Q: What does AM05 give for the (11-20) surface of Sr2NiCuP2 (P-6m2) (4.0 Å film)?
A: The work function is 2.5 eV.

Q: What does DFT (PBEsol) give for Sc6Ru5Fe (Immm)?
A: The density of states within about 0.4 eV of the Fermi level is 0.944 states/eV per atom, the spin polarisation near the Fermi level is -31.02 % and the largest spin moment on one atom is 1.911 μB.

Q: What does DFT (PBEsol) give for Ba2IrCuS4O2 (C2/m, monoclinic)?
A: The density is 6.158 g/cm³, the mean distance to the nearest neighbour is 2.178 Å, the lattice constant a is 7.242 Å, the lattice constant b is 10.85 Å, the lattice constant c is 5.823 Å and the β of the conventional cell is 125.5 °.

Q: What does PBEsol+D3(BJ) give for an isolated sheet of ordered InTe0.5Se0.5 (Cm, monoclinic) (4-layer slab) (remark: doubtful)?
A: The electron affinity is 4.4 eV.

Q: What does r2SCAN meta-GGA give for CoCu6Al (R-3m)?
A: The density of states within about 0.4 eV of the Fermi level is 0.351 states/eV per atom, the spin polarisation near the Fermi level is -16.00 % and the largest spin moment on one atom is 1.859 μB.

Q: What does HSE06 hybrid DFT give for a neutral S vacancy (next to 1 Ni and 2 Ta) in a sheet of NiTa2S6 (27-atom cell)?
A: The density of states within about 0.4 eV of the Fermi level is 0.128 states/eV per atom.

Q: What does HSE06+BSE give for FrLi2AgS2 (C2/m, monoclinic)?
A: The median energy of the optical transitions is 5.229 eV.

Q: What does r2SCAN meta-GGA give for a neutral Cd-on-Mg antisite (site 2 of 3) in Mg3Cd3S5Se (Pm) (24-atom cell, from the pure elements)?
A: The formation energy is 1.7 eV.

Task: estimate the DFT (PBEsol) result for RuWO5 (Pmma, orthorhombic).
Answer: formation energy -1.6 eV/atom

Q: What does r2SCAN meta-GGA give for the (100) surface of Ba4LaO5 (I4) (4.3 Å film)?
A: The density of states within about 0.2 eV of the Fermi level is 0.267 states/eV per atom.

Task: estimate the DFT (PBEsol) result for the (11-20) surface of Ca2LuSbO6 (R-3) (5.7 Å film).
Answer: calculated band gap 2.2 eV

Task: estimate the r2SCAN meta-GGA result for a neutral F self-interstitial in potassium tetrafluorobromate (I4/mcm, tetragonal) (24-atom simulation cell).
Answer: largest shift of a host atom 0.289 Å